Simulation summary

We ran r2SCAN meta-GGA on K3Sr5Nb4V4O24 (C2, monoclinic) and found that its B0 is 162 GPa.